DFT-r2SCAN gives Pt12SiGe3 (P-42m) (remark: doubtful: the cell and its end members may not have kept one structure) an energy of mixing from Pt3Ge and Pt3Si in the I4/mcm structure of 2.409 meV/atom.